PET-MAD-S 1.6 (machine-learned potential) predicts that GaAl5P6 (Cm) has a volume of 20.5 Å³ per atom.

DFT (PBE) predicts that a freestanding sheet of Ga3S2Te (+0.75% uniaxial strain in its plane, at right angles to a shortest lattice vector) has an electron affinity χ of 4.04 eV.

HSE06@PBE predicts that N8Pb3Si3 (R3, No. 146) has a computed VBM–CBM gap of 1.26 eV.

DFT (PBE) gives SnTi2O6 (tin titanium oxide) (C2, No. 5) (+1.5% biaxial strain in the (001) plane) a computed VBM–CBM gap of 3.45 eV.

DFT (PBEsol) gives CuAu-ordered AlGaN2 (+1.5% biaxial strain in the (110) plane) (remark: without LO-TO splitting) a highest phonon wavenumber at q = 0 (without LO–TO splitting) of 680 1/cm.

DFT (PBEsol) gives AsAuCs2I6 (I4/mmm, No. 139) an a-axis length of 8.115 Å, a length of lattice vector c of 11.50 Å, a crystal density of 5.698 g/cm^3 and an average nearest-neighbor distance ⟨d_NN⟩ of 3.103 Å.

DFT (PBEsol) gives Ba2RuTiO6 (barium ruthenium titanium oxide) (P4/mmm, No. 123) a computed VBM–CBM gap of 0.00 eV.

r2SCAN meta-GGA gives Sr2RuNbO6 (strontium ruthenium niobium oxide) (P4/mmm, No. 123) a volume of 12.7 Å³ per atom.